DFT results

the reaction Cu(hfac)(cod)* → Cu(cyclo[CH2CH2CHCHCH2CHCHCH])(hfac)* + H* on Al-terminated θ-CuAl2(001) precovered with 1.6 CH3CH(CH2)CH3 per nm², 1.83 nm² cell, cod: 1,5-cyclooctadiene, hfac: hexafluoroacetylacetonate by rev-vdW-DF2 (remark: this method missed its lab check on clean surfaces' barriers; the layer has a lower arrangement that the search missed; the clean surface's value is doubtful; it binds differently on the clean surface) => transition-state destabilisation relative to the clean surface, both energies referenced to the gas (positive = less stable) -0.11 eV
HfSiO4 in I41/amd, La on Hf's site next to P on Si's site, charge +1, spin 1/2, about C2v symmetry, nucleus: Si with 4 O at 1.61 to 1.62 Å, 4.18 Å from the atom with the most spin, mean of 2 alike by PBEsol on HSE06 geometries (remark: not a gapped ground state in this method) => N↑ − N↓ in the atom's Voronoi cell -0.001 electrons
ZrCl4/Ge(111):Cl, with each top-layer Ge bonded to a single Cl, undissociated, 0.80 molecules/nm² by r2SCAN+rVV10 => closest nonbonded contact between adsorbate Zr and surface Cl 4.35 Å, maximum adsorption-induced Zr–Cl bond length change 0.002 Å
C96H54 model of a-C:H at 36 at% H, reaction C-C + HBr → C-Br + H-C of one molecule with one C-C bond, at one 1.58 Å bond picked for a low transition state, with the attacked C bonded to 1 H and 2 C, and the leaving C to 4 C at angles of 91°, 113° and 133° to the bond, at the transition state by r2SCAN+rVV10 (remark: the glass is a bond-switching model; the highest of 2 saddles) => partial-Hessian imaginary frequency (remaining host atoms fixed) 890 cm^-1, r(C_attacked···C_leaving) 1.59 Å, C–Br distance (attacked atom to the molecule's Br) 3.14 Å, separation of the migrating hydrogen from the molecule-derived bromine 1.66 Å, interatomic distance between the departing C and the migrating H 2.81 Å